## (110)-oriented NiF2 surface, reaction Ni* + 2 F* + 2 H(Me2amd)(g) → Ni vacancy + Ni(Me2amd)2(g) + 2 HF(g) (Me2amd = N,N'-dimethylacetamidinate) at a top Ni atom (originally bonded to 5 F), surface unit cell of 1.20 nm²
HSE06-D3(BJ)//r2SCAN+rVV10 results
remark: r2SCAN+rVV10 missed its lab check on which materials etch
overall reaction energy, normalised to the number of atoms removed: 4.52 eV

## non-crystalline Ga-Zn oxide of metal composition Ga:Zn = 1:2, O atom (bonded to 3 Zn at 1.86 to 1.91 Å), pristine, quenched model 5
r2SCAN with semicore states results
remark: such values missed their lab check; a learned potential made the glass
¹⁷O C_Q: 4.63 MHz

## hydroxylated monoclinic HfO2(-111), with 2.3 terminal OH and 2.3 bridging OH per nm², then modified (OH replaced by Cl: 0.8 per nm²), recoil ejection of Hf from the surface, kick along the outward normal to the Hf atom, which has 6 Hf-O and 1 Hf-Cl bonds to the surface and lies 1.91 Å below the highest atom, 1.31 nm² cell at 0 K
DFT-r2SCAN results
average Hf-O bond length to the surface before the kick: 2.13 Å
Hf–Cl distance (bond to the surface, before recoil): 3.25 Å
Bader partial charge on the recoil hafnium atom before it is kicked: 2.64 e
average Bader charge on the bonded Cl neighbours prior to recoil: -0.74 e
average Bader charge on the bonded O neighbours prior to recoil: -1.31 e

## α-MoO3 [Pnma], Au on Mo's site
DFT-HSE06 results
nearest-neighbour Au–O distance, charge state -4: 2.03 Å
Au displacement from the ideal lattice site, charge state -4: 0.09 Å
nearest-neighbour Au–O distance, charge state -5: 2.02 Å
Au displacement from the ideal lattice site, charge state -5: 1.03 Å

## MgZnO2 [Pmc21], Be on Zn's site, an ordered alloy
DFT-r2SCAN results
nearest-neighbour Be–O distance, charge state +1: 1.59 Å
Be displacement from the ideal lattice site, charge state +1: 0.54 Å

## reaction Rh(hfac)(CO)2* → Rh(CO)2* + hfac* on Rh(211) precovered with 5.6 NH per nm², 1.78 nm² cell, hfac: hexafluoroacetylacetonate
harmonic transition-state theory on r2SCAN+rVV10//rev-vdW-DF2 results
remark: the same calculation in rev-vdW-DF2 missed its lab check on clean surfaces' barriers; a lower path may have been missed; the slab's lower magnetic state isn't used; may be too fast, as any rise to the separated fragments isn't counted; DFT didn't follow the whole path
200 °C forward rate constant, log10(k/s⁻¹): 2.2
300 °C forward rate constant, log10(k/s⁻¹): 4.3
400 °C forward rate constant, log10(k/s⁻¹): 5.7
log10 of the unblocked reaction probability per gas-surface encounter at 300 °C (no blocking by the layer): 0.0

## pristine Pt(111), C atom (in CO; bonded to O, and to 3 Pt of the surface) of the adsorbed product of the step CCTBA → CO* + C11H10Co2O5* (CCTBA dissociates at its Co-C bond), surface coverage 0.94 nm⁻²
r2SCAN ΔSCF on r2SCAN+rVV10 geometries results
remark: its lab check passed, but had no case like this; the program warned about the relaxation's electronic state; the product may have lower forms
E_B(C 1s) (E_F = 0, calibrated to one experimental line): 285.74 eV

## substitutional Ga on the W site in amorphous WSi2, site-averaged
DFT-r2SCAN results
remark: a learned potential made the glass
net atomic charge of Ga from Bader analysis: 0.19 e
Ga Bader volume: 13.5 Å^3
magnetic moment of Ga: 0 μ_B
distance from Ga to its nearest neighbor: 2.48 Å

## rutile TiO2, O-site vacancy (VO), spin magnetic moments of 1 and 2 μB in charge states +1 and 0, respectively
HISS + one-dimensional multiphonon theory with HSE06 coupling results
remark: depends on the cell's size; from an extrapolated curve; other routes probably dominate; such values missed their lab check badly, and real capture can be far faster
direct non-radiative multiphonon capture cross-section for electrons at 300 K, defect initially in charge state +1: 2.1e-15 cm²

## hydroxylated bixbyite In2O3(111) surface with 3.4 bridging OH groups per nm², O atom (bonded to C, and to In of the surface) of intact adsorbed HCOOH, surface coverage 0.56 nm⁻²
r2SCAN+rVV10 results
remark: at best metastable, as a reacted form is lower
d_O-C: 1.34 Å
d(O–In_surf): 2.12 Å
height along the surface normal, measured from the adsorbate-free slab's topmost heavy atom: 0.6 Å

## β-Si3N4, Al at the Si position paired with H in an interstitial position (Al_Si–H_i), overall spin moment 0 μB when the defect charge is 0, 1 μB when it is -1, metastable arrangement when it is 0
DFT-HSE06 results
remark: a lower electronic state was found; one charge is never the lowest (negative U); the carrier changes its orbital on the way; one vibration describes it poorly; from an extrapolated curve; such barriers missed their lab check, and real ones can be far lower
classical electron trapping barrier from configuration-coordinate potential energy curves, defect charge 0 before capture: 0.38 eV
nonradiative electron capture barrier in the Marcus approximation, charge state 0 before capture: 0.39 eV
Marcus hole-capture barrier, q = -1: 0.09 eV

## HfAu3 [Pmmn], with the a axis shorter than b
RPBE + Boltzmann transport results
remark: the same calculation in r2SCAN missed its lab check
λ_a at 295 K, electron mean free path from (ρλ)_a/ρ_ph,a: 6.86 nm
electron mean free path in the b direction at 295 K, as the ρλ product over the electron-phonon resistivity: 6.15 nm
phonon-limited electron mean free path at 295 K along the c axis, calculated as ρλ divided by the phonon-limited resistivity: 6.07 nm
electron mean free path along [100], weighted by contribution to the current, at 295 K: 7.24 nm
current-weighted electron mean free path along the b axis at 295 K: 6.85 nm
electron mean free path along [001], weighted by contribution to the current, at 295 K: 6.46 nm

## non-crystalline Ga-Zn oxide of metal composition Ga:Zn = 1:5, O atom (bonded to 4 Zn at 1.93 to 2.05 Å), pristine, quenched model 5
r2SCAN with semicore states results
remark: such values missed their lab check; a learned potential made the glass
¹⁷O C_Q: 2.78 MHz

## Ca atom inserted into amorphous In2O3, charge +2 e, most stable site in each amorphous cell, cell-averaged
DFT-r2SCAN results
remark: a learned potential made the glass
net atomic charge of Ca from Bader analysis: 1.58 e
N↑ − N↓: 0.0 μ_B

## 1.3×10²¹ cm⁻³ O-doped SiC (polytype 4H, P63mc, C-site dopant fraction 2.78%), neutral impurity under periodic boundary conditions, cubic-like (k) site surrounded by 4 Si, site-symmetry group m (C_s), cell held at the undoped r2SCAN lattice, without spin-orbit coupling
DFT-r2SCAN results
remark: not checked against measurements; another form is close in energy, and other methods may prefer it
host-core-aligned shift of the valence band maximum (VBM) with doping: -0.077 eV
retained spectral weight at the valence band maximum (VBM): 91 %
O character of the VBM: 1.1 %
E_C(doped) − E_C(undoped) with the host cores aligned: -0.012 eV
fraction of spectral weight preserved at the conduction band edge: 92 %
O-projected weight of the conduction-band edge: 1.1 %

## cubic AlNi [#221], fully relaxed (110)[1-10] shear deformation
DFT-r2SCAN results
true stress in shear at 42% strain: 16.1 GPa
true stress in shear at 45.5% strain: 18.7 GPa

## CuAu-type GaInAs2, Be at the Ga position paired with Te at the As position (BeGa–TeAs), In and Ga in alternate (001) planes (the real alloy is mostly random), charge 0, Cs symmetry, atom: the defect's Be, with 3 As and 1 Te as neighbours
DFT-r2SCAN results
largest principal self-force constant with all other atoms frozen: 6.73 eV/Å²
second-largest eigenvalue of the single-atom Hessian (all other atoms frozen): 6.57 eV/Å²
on-site IFC (softest axis, other atoms fixed): 4.03 eV/Å²

## low-density non-crystalline InGaZnO4 (mass density 4.75 g/cm³), Zn atom (neighbours O at 1.96, 1.96 and 2.15 Å; H at 1.73 Å; nearest metal Zn at 2.63 Å; 1.73 Å from the defect) at an O vacancy with one H 4.3 Å away (charge +1; as H on metal; the missing O was bonded to 2 In and 1 Ga; the metals nearest to the vacant site are Ga at 1.9 Å, In at 2.4 Å, In at 2.9 Å, Zn at 3.3 Å and Zn at 4.0 Å)
HSE06 ΔSCF on r2SCAN geometries results
remark: not checked against measurements; a learned potential made the glass; without the cell's charged background, about 0.2 eV higher per unit of positive charge
Zn 2p core-level binding energy shift relative to the Zn average in the defect-free film: 0.58 eV

## ZrO2 with the antipolar Pbca structure, -3% biaxial strain relative to the polar phase's (101) plane, lowest-energy orientation for this phase
HSE06 on r2SCAN+rVV10 geometries results
remark: not checked against measurements
energy difference from the polar Pca2_1 film, E − E_film(Pca2_1): -21.6 meV per formula unit

## cubic Ni [#225], B step edge (close-packed, triangular microfacet) on the (111) face, non-reconstructed (221) vicinal slab, 1 ML step height, 7.1 Å terrace width
r2SCAN+rVV10 on rescaled PBEsol geometries results
remark: this method missed its lab check
step formation energy E_step per unit cell along the step: 421 meV
step formation energy β per unit length: 171.6 meV/Å

## H_i in a-In-Ta-O (In:Ta = 5:1), charge state +1, H forms a hydroxyl on an O with two In neighbours (2.08, 2.31 Å), nearest other O 1.83 Å from H
DFT-r2SCAN results
remark: a learned potential made the glass; this method's wavenumbers just missed their lab check
calculated harmonic O-H stretch frequency: 3330 1/cm
O–H bond length: 0.985 Å
Q_B(H): 0.60 e

## 4H-SiC [#186], As at the Si position paired with H in an interstitial position (As_Si–H_i), Si(h) site, total magnetization 0 μ_B (q = +2) and 1 μ_B (q = +1), metastable structure at q = +1
DFT-HSE06 results
remark: one charge is never the lowest (negative U); the pair isn't bound at some charges; one vibration describes it poorly; from an extrapolated curve; such barriers missed their lab check, and real ones can be far lower
classical electron trapping barrier from configuration-coordinate potential energy curves, defect charge +2 before capture: 0.03 eV
nonradiative electron capture barrier in the Marcus approximation, charge state +2 before capture: 0.09 eV
Marcus hole-capture barrier, q = +1: 0.00 eV

## amorphous In-Ga-Zn oxide (In:Ga:Zn = 1:1:2), O atom (bonded to 1 In, 1 Ga and 2 Zn; 2.84 Å from the defect) at an O vacancy with one H 2.1 Å away (charge -1; as H on metal; the missing O was bonded to 2 Ga and 1 Zn; the metals nearest to the vacant site are Ga at 1.4 Å, Ga at 1.4 Å, Zn at 2.1 Å, In at 3.1 Å and Zn at 3.1 Å)
DFT-r2SCAN results
remark: such values missed their lab check; a learned potential made the glass; metals trap two of the electrons, and in HSE06 such forms are almost never as stable as charge +1
¹⁷O C_Q: -3.08 MHz
quadrupolar asymmetry parameter η_Q: 0.79

## amorphous Al2O3 layer on a bixbyite-structured In2O3(001) substrate, added N atom (bonded to 1 N at 1.09 Å; 1.0 Å into the amorphous Al2O3 from the interface) at an O vacancy with 2 N in place of 2 O beside it (charge +4; 0.9 Å into the amorphous Al2O3 from the interface) in a stack
DFT-HSE06 results
remark: one small model of the interface; includes a wider rearrangement of the stack; atoms move off their sites
N IAO charge (ground state): 0.06 e